According to DFT (r2SCAN), a (111)-oriented surface of intermetallic LaBi₃ [Pm-3m, #221] (t_film = 5.8 Å) (remark: doubtful: it includes the strain energy of another functional's geometry) has an E_surf of 0.5 J m-2.
According to CHGNet 0.3.0+D3(BJ) (machine-learned potential), a (11-20)-oriented surface of magnesium zinc oxide MgZnO₂ [R-3m, #166] (t_film = 9.1 Å) has an E_surf of 1.9 J m-2.
According to DFT (r2SCAN), a (100)-oriented surface of tetrapalladium sulfide (Pd₄S) [P-42₁c, #114] (t_film = 7.7 Å) (remark: doubtful: it includes the strain energy of another functional's geometry) has an E_surf of 1.4 J m-2.
According to DFT (PBEsol), a (100)-oriented surface of intermetallic W₂Mo₃ [C2/m, #12] (t_film = 7.0 Å) has an E_surf of 3.6 J m-2.
At the SCC-DFTB (tight binding) level, a (10-11)-oriented surface of elemental silver (Ag) [R-3m, #166] (t_film = 9.8 Å) shows an E_surf of 1.1 J m-2. Experiment gives Ag (Fm-3m) a mean surface energy of 1.13 J/m².
According to PBE+U, a (101)-oriented surface of zinc thiogallate (ZnGa₂S₄) [I-42m, #121] (t_film = 4.7 Å) (remark: doubtful: it includes the strain energy of another functional's geometry) has an E_surf of 0.5 J m-2.
At the PBE+D3(BJ) level, a (110)-oriented surface of zinc-blende gallium(III) phosphide (t_film = 5.8 Å) (remark: doubtful: it includes the strain energy of another functional's geometry) shows an E_surf of 1.1 J m-2. When it is measured, the surface energy is 1.9 J/m² (zinc-blende, (110) face).
According to DFT (PBE), the (110) surface of zinc-blende AlAs [F-43m] (8.1 Å film) has an E_surf of 0.7 J m-2.